DFT-HSE06 run on Pt2NiGe4 [R-3m], (11-20) face, 9.8 Å film (remark: doubtful: the cells may differ in a second way, such as a distortion that only some of them made, so their differences needn't come from the stated change) finished: work function = 4.86 eV
rev-vdW-DF2 run on Nb2RhS6, 2D form finished: work function = 6.18 eV
r2SCAN+SOC run on ZrPt4Pd [Cmcm], (010) face, 5.9 Å film finished: work function = 4.72 eV
DFT (LDA) run on AgZnGa [P3m1], (11-20) face, 5.8 Å film finished: work function = 4.37 eV
DFT-r2SCAN run on Fe2Co3, (0001) film, about 8 Å thick ({111} on the underlying cubic axes) finished: work function = 4.30 eV
DFT-r2SCAN run on HfTiNbSn, (110)-oriented slab, about 12 Å thick, with Pb for the outermost Sn finished: work function = 4.38 eV
HISS run on LaY4Al2 [R-3m], (10-11) face, 4.5 Å film finished: work function = 3.20 eV
DFT (LDA) run on NbPtGe [P-6m2], (11-20) face, 12.9 Å film finished: work function = 4.98 eV
DFT-PBEsol run on Ti3Co2Au3 [P-62m], (10-10) face, 11.8 Å film finished: work function = 4.08 eV
r2SCAN+SOC run on SrZrPt2 [P4/mmm], (110) surface, 12.0 Å film finished: work function = 2.96 eV
DFT-HSE06 run on La5IrGa2 [Pbam], (100) face, 15.8 Å film finished: work function = 2.43 eV
DFT-PBEsol run on ordered In0.2Al0.8Sb [I-4], (100) face, 4.9 Å film (remark: doubtful) finished: work function = 4.58 eV
DFT-r2SCAN run on Au8ZnAl2 [P-1], (001) face, 19.8 Å film (remark: doubtful: the cells may differ in a second way, such as a distortion that only some of them made, so their differences needn't come from the stated change) finished: work function = 4.88 eV
r2SCAN+rVV10 run on Co2CuAl4 [I4/mmm], (110) surface, 9.8 Å film finished: work function = 4.50 eV
DFT-PBEsol run on PtPd2Cu [Cmcm], (001) face, 5.7 Å film finished: work function = 5.35 eV
r2SCAN+SOC run on Pb3SnS4 [C2/m], (010) face, 10.4 Å film (remark: doubtful) finished: work function = 4.28 eV
DFT-PBEsol run on PtPd3 [P-6m2], (11-20) surface, 6.8 Å film finished: work function = 4.89 eV
AM05 run on Pd2P [Fm-3m], (111) face, 19.6 Å film finished: work function = 4.28 eV
DFT-HSE06 run on Hf2TaSSe5, neutral sulfur antisite on the selenium site (site 2 of 5) in a sheet, 27-atom cell finished: work function = 4.92 eV
DFT (LDA) run on U2PN2 [P-3m1], (10-11) face, 5.8 Å film (remark: doubtful) finished: work function = 2.62 eV
GAM run on MoInO4 [Cmmm], (010) face, 10.2 Å film finished: work function = 4.71 eV
HSE03 run on RhSn4 [I41/acd], (110) face, 8.9 Å film finished: work function = 4.31 eV
DFT-HSE06 run on Ti2Cr2C3N [R-3m], (11-20) face, 7.3 Å film finished: work function = 4.32 eV
r2SCAN+D3(BJ)-ATM run on Y3CuZn2 [P4/mmm], (101) surface, 9.9 Å film finished: work function = 3.37 eV
DFT-PBEsol run on Mn2Hg5, (100)-oriented slab, about 10 Å thick, with Ag for the outermost Hg finished: work function = 4.31 eV
DFT (LDA) run on Sc2N [I41/amd], (001) face, 9.5 Å film finished: work function = 2.40 eV
DFT-PBEsol run on ZrCoNiSn [F-43m], (110) surface, 6.6 Å film finished: work function = 3.99 eV
DFT-r2SCAN run on Ru3PtGeSi3 [P4mm], (110) face, 8.5 Å film finished: work function = 4.83 eV
r2SCAN+SOC run on PtIn5 [I4/mcm], (100) face, 10.5 Å film finished: work function = 4.11 eV
TM run on YRuSn2, (001)-oriented slab, about 11 Å thick (on the ordered crystal's own axes), with Pb for the outermost Sn finished: work function = 3.80 eV
DFT-r2SCAN run on YAlSi [I41md], (110) face, 4.3 Å film finished: work function = 3.78 eV
DFT-r2SCAN run on Sn2HgBi2 [P-1], (100) face, 8.8 Å film finished: work function = 4.33 eV